- IrSbS (Pmn21): PBE0@PBE calculated energy band gap 1.8 eV
- TiTa(100) surface (Cmmm), d_slab = 4.9 Å: PBEsol avg. NN distance r_NN 2.723 Å, film thickness t from the outermost nuclear positions 3.036 Å, smallest interatomic separation 2.707 Å
- LaAuSb2 (P4/nmm), (100) surface, 6.6 Å film: LDA surface energy γ 1.0 J/m^2
- ThCr2Si2-type ScCo₂Si₂(100) surface, d_slab = 7.5 Å: PBEsol DOS within ~0.2 eV of E_F 0.677 states/eV per atom
- SnGeSi₁₀ (Pm): PBEsol enthalpy of formation 0.0 eV/atom
- ZnCd₄HgS₆ (Pm): PBEsol CBM effective mass 0.09 mₑ
- InGa₂P₂As(010) surface (Imm2), d_slab = 4.0 Å: PBEsol surface energy γ 0.6 J/m^2
- YSc2InN4 (I-4m2): PBE lattice parameter a 4.668 Å, unit cell dimension c 9.313 Å